| Formula | Symmetry | System | Functional | Remark | Result |
|---|---|---|---|---|---|
| Ge2 Ni2 Pt1 Rh1 | P4mm, #99 | - | TM | doubtful: it includes the strain energy of another functional's geometry | ΔH_f -0.49 eV per atom |
| Sn3Ge5Si4 | Pm | B substituting for Si (next to 3 Ge and 1 Si), 25% B | r2SCAN | - | DOS within ~0.4 eV of E_F 0.176 states/eV per atom |
| NaBiF6 | R-3 | neutral Na vacancy, 32-atom cell, from the pure elements | SevenNet-l3i5 (machine-learned potential) | - | E_f 6.53 eV |
| Ba1 Sr3 Zn2 | C2/m, #12 | neutral H interstitial (H_i), 36-atom cell | HSE06 | - | DOS within ~0.4 eV of E_F 0.930 states/eV per atom |
| lead hexafluorozirconate (PbZrF6) | Cmme, #67 | (110) face, 15.6 Å film | sX-LDA | - | electron affinity (EA) 3.32 eV |
| As1 Au1 Te4(010) surface | C2/m, #12 | 4.2 Å film | BLYP | - | E_vac − E_F 3.73 eV |
| Ag5 Cu2 | R-3m, #166 | - | r2SCAN | - | unit-cell edge length a 2.840 Å; c lattice constant 47.33 Å; volumetric mass density 10.04 g cm⁻³; average nearest-neighbor distance ⟨d_NN⟩ 2.690 Å; minimum interatomic distance 2.462 Å |
| MoRuAl | I4mm | (110) surface, 10.4 Å film | LDA | - | DOS within ~0.2 eV of E_F 0.619 states/eV per atom |